Crystal  Space group  Case  Method  Remark  Result
MgCo6Ge3Si3  P-6m2  +2.4% biaxial strain in the (0001) plane, other dimensions held  PBE  doubtful  E_strained − E_unstrained 16.30 meV atom⁻¹
HfSe4V  -  atomically thin sheet, -0.5% uniaxial strain along the shortest lattice vector  PET-OMat-S (machine-learned potential)  -  E_strained − E_unstrained 0.168 meV atom⁻¹; σ2D (uniaxial, tensile positive) -0.291 N/m
orthorhombic BaO6SrZr2  Pmm2  +0.75% isotropic strain within the (001) plane  MACE-MPA-0 (machine-learned potential)  -  E_strained − E_unstrained 1.614 meV atom⁻¹; avg. in-plane stress (+ = tension) 2.259 GPa
rhombohedral FeHf2NiO6  R3  (0001)-plane biaxial strain: +4.5%, cell clamped out of plane  SevenNet-0 (machine-learned potential)  -  E_strained − E_unstrained 50.19 meV atom⁻¹; avg. in-plane stress (+ = tension) 14.26 GPa
hexagonal Li3P  P63/mmc  +1% biaxial strain in the (0001) plane  revPBE+D3(BJ)  -  E_strained − E_unstrained 1.189 meV atom⁻¹; avg. in-plane stress (+ = tension) 1.452 GPa
orthorhombic AlInN2  Pna21  under uniaxial strain of +2% in the [010] direction, other dimensions fixed  MACE-MPA-0 (machine-learned potential)  -  E_strained − E_unstrained 3.828 meV atom⁻¹; uniaxial tensile stress (negative in compression) 4.601 GPa
trigonal magnesium germanium nitride (MgGeN2)  P3m1  -1% isotropic strain within the (0001) plane  LDA  -  E_strained − E_unstrained 2.418 meV atom⁻¹; avg. in-plane stress (+ = tension) -3.445 GPa
rhombohedral Ge3N8Si3  R3  +2.25% isotropic strain within the (0001) plane  PBE  -  E_strained − E_unstrained 16.15 meV atom⁻¹; avg. in-plane stress (+ = tension) 10.54 GPa